{"formula": "Li2AlH5", "sg": "P4/mmm", "xc": "DFT-r2SCAN", "hole effective mass (harmonic mean over directions) [m₀]": 0.798}
{"formula": "Ge3SiC4", "sg": "P-6m2", "case": "+1% uniaxial strain along [11-20]", "xc": "GFN1-xTB (tight binding)", "remark": "doubtful: it relaxed to a cell whose proportions differ from the given one's by over 8%", "hole effective mass (harmonic mean over directions) [m₀]": 2.409, "energy relative to the unstrained structure [meV per atom]": 1.695, "axial stress under uniaxial loading (tensile positive) [GPa]": 2.938}
{"formula": "LiCuSe", "sg": "P6_3/mmc", "xc": "DFT (LDA)", "hole effective mass (harmonic mean over directions) [m₀]": 0.170}
{"formula": "Li3AsS3Te", "sg": "R3m", "xc": "DFT-PBEsol", "hole effective mass (harmonic mean over directions) [m₀]": 1.608, "Hill shear modulus [GPa]": 4.51, "isotropic Young's modulus in the Voigt–Reuss–Hill (VRH) scheme [GPa]": 11.56, "stiffness matrix element C11 [GPa]": 17.59, "stiffness matrix element C12 [GPa]": 6.04}
{"formula": "Cd3ZnS2Te2", "sg": "Pmm2", "xc": "DFT-PBEsol", "hole effective mass (harmonic mean over directions) [m₀]": 0.167, "Hill shear modulus [GPa]": 17.20, "isotropic Young's modulus in the Voigt–Reuss–Hill (VRH) scheme [GPa]": 46.53, "Poisson's ratio ν_H in the Hill approximation": 0.353, "isotropic aggregate V_P [km s⁻¹]": 3.737}
{"formula": "Mg2Cd8S6TeSe3", "sg": "Pm", "case": "at 4 GPa", "xc": "DFT-PBEsol", "hole effective mass (harmonic mean over directions) [m₀]": 0.434}
{"formula": "LiAg2SbCl6", "sg": "R3", "xc": "SCAN", "remark": "doubtful", "hole effective mass (harmonic mean over directions) [m₀]": 2.304}
{"formula": "Ga2SeSTe", "sg": "Cc", "case": "+3% shear strain between [010] and [001]", "xc": "DFT-r2SCAN", "hole effective mass (harmonic mean over directions) [m₀]": 0.540, "median of the optical transition energies [eV]": 5.379, "energy relative to the unstrained structure [meV per atom]": 1.861, "shear stress [GPa]": 0.698}
{"formula": "C2H6Hg", "sg": "P21/c", "case": "at 1.5 GPa", "xc": "PBEsol+D3(BJ)", "hole effective mass (harmonic mean over directions) [m₀]": 1.408}
{"formula": "Sr2Zr3O8", "sg": "C2/m", "xc": "DFT-PBEsol", "hole effective mass (harmonic mean over directions) [m₀]": 2.186, "Hill shear modulus [GPa]": 48.30, "isotropic Young's modulus in the Voigt–Reuss–Hill (VRH) scheme [GPa]": 127.0, "Poisson's ratio ν_H in the Hill approximation": 0.315, "isotropic aggregate V_P [km s⁻¹]": 6.057}
{"formula": "CaZnAsI", "sg": "R-3m", "xc": "r2SCAN+D3(BJ)", "hole effective mass (harmonic mean over directions) [m₀]": 0.317}
{"formula": "KCN", "sg": "R3m", "case": "at 5 GPa", "xc": "BLYP", "hole effective mass (harmonic mean over directions) [m₀]": 3.485}
{"formula": "tetragonal rutile SnO2", "case": "-2.25% biaxial strain in the (100) plane, other dimensions held", "xc": "TASK", "hole effective mass (harmonic mean over directions) [m₀]": 1.432}
{"formula": "CuAg3Hg2Si2S8", "sg": "P1", "case": "at 1.5 GPa", "xc": "BEEF-vdW", "hole effective mass (harmonic mean over directions) [m₀]": 0.720}
{"formula": "Cu3Sc3SiSe8", "sg": "P-4", "xc": "MGGAC", "remark": "doubtful", "hole effective mass (harmonic mean over directions) [m₀]": 4.800}
{"formula": "PbSnS2", "sg": "Amm2", "case": "+0.5% biaxial strain in the (001) plane", "xc": "rVV10", "hole effective mass (harmonic mean over directions) [m₀]": 0.233, "energy relative to the unstrained structure [meV per atom]": 0.482, "mean in-plane normal stress in the tension-positive convention [GPa]": 0.588}